r2SCAN meta-GGA predicts that RbNa₂LaI₆ (space group No. 146) has a volume of 45 Å³/atom.